Calculated properties

With HSE06, we obtain for tetragonal Zr₂Ge (No. 129) a mean atomic volume of 20.0 A^3/atom.